According to transition-state theory on rev-vdW-DF2//r²SCAN+rVV10, the reaction C4H12NSi* + NH3 → C4H14N2Si + H* at a full inhibitor layer of bis(dimethylamino)dimethylsilane (bound by SiMe2(NMe2)2 + H* → SiC4H12N* + C2H7N; 0.7 per nm²) on methylated amorphous SiO2 (a model of SiOCH), with 2.8 Si-CH3 and 1.4 OH per nm² (1.45 nm² cell, gas at 10 Pa) (remark: r2SCAN+rVV10 missed its lab check on layers' densities and losses; one patch of a glass that a learned potential made; the slab may have a lower form) has a log10 of the net rate per site in s⁻¹ at 150 °C, ignoring competing reactions of -13.7, a log10 of the net rate per site in s⁻¹ at 250 °C, ignoring competing reactions of -11.1, a log10 of the net rate per site in s⁻¹ at 350 °C, ignoring competing reactions of -9.3 and a log10 of the net rate per site in s⁻¹ at 450 °C, ignoring competing reactions of -8.0.
At the transition-state theory on optB88-vdW//r²SCAN+rVV10 level, the reaction N-H* + HfCp(NMe2)3 → N-Hf(C5H5)(NMe2)2* + HNMe2 (HfCp(NMe2)3 = (cyclopentadienyl)tris(dimethylamido)hafnium) at a full inhibitor layer of 1,2,4-triazole (bound by triazole + NH2* → C2H2N3* + NH3; 3.4 per nm²), less one molecule per cell, on a-Si3N4 with 4.3 NH2/nm² and 4.3 NH/nm² (1.16 nm² cell, gas at 10 Pa) (remark: not checked against measurements; a lower path may exist; an unconfirmed saddle; its edge-sharing tetrahedra may be unusually reactive; one patch of a glass that a learned potential made; the slab has a lower form; with estimated vibrations) shows a log10 of the net rate per site in s⁻¹ at 150 °C, ignoring competing reactions of -9.2, a log10 of the net rate per site in s⁻¹ at 250 °C, ignoring competing reactions of -8.0 and a log10 of the net rate per site in s⁻¹ at 350 °C, ignoring competing reactions of -7.6.